Computed values

MgF2(110), ligand transfer F* + SiBr4 → Br* + SiFBr3, which hands Br to a top Mg atom (originally bonded to 5 F), 1.58 nm² slab cell
functional: r2SCAN+rVV10
remark: this method missed its lab check on barriers
activation barrier relative to the adsorbed state: 0.68 eV
relative energy of the transition state, with the separated reactants as zero: -0.09 eV
transition-state energy relative to the adsorbed products: 0.52 eV

clean monoclinic ZrO2(-111) surface, etch step ClF3(g) → ClF2 (on 1 O) + F (on 1 Zr) (ClF3 breaking its Cl-F bond), A_cell = 1.33 nm²
functional: r2SCAN+rVV10
remark: other bonds change too
outward dipole moment of the cell at the TS relative to the unreacted surface: -0.49 e Å